Compound; Symmetry; Functional; Calculated band gap [eV]
Cd2AsBr; I-42d, no. 122; r2SCAN-L; 0.75